[r2SCAN with spin–orbit coupling] In2(N2H6)F8·2H2O (space group No. 2): valence-band spin splitting Δv = 0.00 meV, valence-band spin-splitting strength αv = 0.00 eV Å, magnitude of the conduction-band spin splitting = 0.00 meV, spin-splitting parameter α of the conduction band = 0.00 eV Å
[r2SCAN meta-GGA] RbTl(SeO4)2 (space group No. 148): zz component of the Se electric-field-gradient tensor in its principal axis system = -6.09 ×10²¹ V/m², Se quadrupolar asymmetry parameter ηQ = 0.00
[r2SCAN meta-GGA] Au2SbTe (space group No. 160): real part of the relative permittivity at 633 nm = -24, ε2 at 633 nm = 29
[r2SCAN with spin–orbit coupling] V2FeCo (space group No. 123): spin magnetization = 0.29 T
[r2SCAN meta-GGA] YPdPtAg (space group No. 47): mean Bader effective charge QB of Y = 1.77 e, mean Bader effective charge QB of Pd = -0.54 e, mean Bader effective charge QB of Pt = -1.05 e, mean Bader effective charge QB of Ag = -0.18 e
[r2SCAN meta-GGA] Ba2Au3Zn4Sn (space group No. 115): density of states at the Fermi level = 0.52 per eV per atom
[r2SCAN meta-GGA] SrAu3Si (space group No. 129): density of states at the Fermi level = 0.42 per eV per atom
[r2SCAN meta-GGA] AgZnGa3 (space group No. 63): reflectance (λ = 450 nm) = 79 %, reflectance (λ = 550 nm) = 78 %, reflectance (λ = 633 nm) = 78 %, reflectance (λ = 650 nm) = 77 %
[r2SCAN meta-GGA] YIrGe (space group No. 129): unscreened free-electron (Drude) plasma energy = 2.54 eV, minimum Drude plasma frequency over polarization directions = 2.45 eV, energy of the lowest-lying plasmon = 15.41 eV, solar absorptance of an opaque sample = 50 %, T_vis of a 10 nm film = 22 %, width of the hyperbolic region = 0.00 eV
[r2SCAN meta-GGA] Au3Sn2Sb (space group No. 15): real part of the relative permittivity at 633 nm = -11, ε2 at 633 nm = 21
[r2SCAN meta-GGA] Y2Pd3PtIn2 (space group No. 156): bulk modulus K = 115 GPa
[r2SCAN+rVV10] NaAg2RuBr8 (space group No. 10): Ag 4d PDOS at EF (states/eV/Ag atom) = 0.50, Ru 4d PDOS at EF (states/eV/Ru atom) = 1.33, Br 4p PDOS at EF (states/eV/Br atom) = 0.40
[r2SCAN meta-GGA] Mn2Pt5Cu (space group No. 139): reflectance (λ = 450 nm) = 60 %, reflectance (λ = 550 nm) = 58 %, reflectance (λ = 633 nm) = 61 %, reflectance (λ = 650 nm) = 60 %
[r2SCAN meta-GGA] CuSc5S4 (space group No. 12): imaginary part of the interband dielectric function at 0.5 eV = 58, imaginary part of the interband dielectric function at 0.75 eV = 41, imaginary part of the interband dielectric function at 1 eV = 33, imaginary part of the interband dielectric function at 1.25 eV = 24, imaginary part of the interband dielectric function at 1.5 eV = 18, imaginary part of the interband dielectric function at 2 eV = 9.2
[r2SCAN+rVV10] C7H11LaN10O6 (space group No. 24): mean Bader effective charge QB of La = 2.32 e, mean Bader effective charge QB of C = 0.88 e, mean Bader effective charge QB of O = -1.27 e, mean Bader effective charge QB of N = -0.63 e, mean Bader effective charge QB of H = 0.49 e
[r2SCAN+rVV10 shifted to the HSE06 gap] C6H7IO3 (space group No. 4): photon energy hν at the 1 per micron onset of direct absorption = 3.66 eV, calculated absorption threshold measured from the band-gap energy = 0.08 eV, photon energy hν at the 10 per micron onset of direct absorption = 3.77 eV, direct optical absorption coefficient α at λ = 589 nm = 0.00 per μm, η_max of an ideal 0.5 μm thick solar cell (direct transitions only) = 0.7 %
[r2SCAN meta-GGA] MgTiO3 (space group No. 140): energy separation between the two highest valence bands = 0.00 eV
[r2SCAN meta-GGA] Ba(OH)Br (space group No. 62): zz component of the Ba electric-field-gradient tensor in its principal axis system = 11.4 ×10²¹ V/m², Ba quadrupolar asymmetry parameter ηQ = 0.63, Ba quadrupolar coupling constant CQ (absolute value) = 64.9 MHz, highest Ba NQR frequency = 34.5 MHz, zz component of the O electric-field-gradient tensor in its principal axis system = 13.6 ×10²¹ V/m², O quadrupolar asymmetry parameter ηQ = 0.06
[r2SCAN meta-GGA] Y2TiFeSi2 (space group No. 115): zz component of the Y electric-field-gradient tensor in its principal axis system = -0.52 ×10²¹ V/m², Y quadrupolar asymmetry parameter ηQ = 0.52, zz component of the Ti electric-field-gradient tensor in its principal axis system = -0.14 ×10²¹ V/m², Ti quadrupolar asymmetry parameter ηQ = 0.51, Ti quadrupolar coupling constant CQ (absolute value) = 0.859 MHz, highest Ti NQR frequency = 0.179 MHz
[r2SCAN shifted to the HSE06 gap with spin–orbit coupling] Li2U3O7(PO4)2 (space group No. 141): no(589 nm) = 1.75, RI at 589 nm (along c) = 1.86
[r2SCAN meta-GGA] Sc2Mg2Pd (space group No. 139): C11 = 114 GPa, C12 = 40.2 GPa, C13 = 45.6 GPa, C33 = 75.0 GPa, C44 = 49.9 GPa, C66 = 32.4 GPa
[r2SCAN+rVV10] Ni(O2)2F2 (space group No. 29): electron m* (∥ c) = 10 m₀
[r2SCAN+rVV10] PbIrCl6 (space group No. 2): effective mass of electrons = 15.00 m₀
[r2SCAN meta-GGA] Na3Ba2NpO6 (space group No. 12): mean atomic volume = 17 Å^3/atom
[r2SCAN meta-GGA] Sc2IrPt (space group Fm-3m): E_form = -1.2 eV per atom
[r2SCAN+rVV10] SrAgBi (space group No. 62): reflectance (λ = 450 nm) = 55 %, reflectance (λ = 550 nm) = 50 %, reflectance (λ = 633 nm) = 47 %, reflectance (λ = 650 nm) = 46 %
[r2SCAN meta-GGA] CrPtZn2 (space group Fm-3m): unscreened free-electron (Drude) plasma energy = 4.72 eV, energy of the lowest-lying plasmon = 14.15 eV, −ε1/ε2 at 633 nm = 0.12, solar absorptance of an opaque sample = 43 %, T_vis of a 10 nm film = 26 %, ⟨ε2^inter⟩ (800–2500 nm) = 24
[r2SCAN+rVV10 shifted to the HSE06 gap] C12H13N3O4 (space group No. 9): n(0) = 1.75, high-frequency dielectric constant ε∞ = 3.08, real part of the complex refractive index at 589 nm = 1.80, zero-frequency electronic birefringence Δn(0) = 0.244, Δn at 589 nm = 0.276, reciprocal dispersive power = 21
[r2SCAN+U] BeGaVO4 (space group Cmcm): mh* along b = 4.0 m₀, hole effective mass along c = 4.1 m₀, hole effective mass along a = 11 m₀
[r2SCAN meta-GGA] Ru2AlP (space group No. 63): mean Bader effective charge QB of Ru = -0.87 e, mean Bader effective charge QB of Al = 1.98 e, mean Bader effective charge QB of P = -0.23 e
[r2SCAN+rVV10] CuRhTe4 (space group P2/m): ρλ along the worst axis = 63.0 ×10⁻¹⁶ Ω m²
[r2SCAN meta-GGA] cubic Mn2RhSn (remark: elastically unstable): theoretical density = 8.73 g/cm³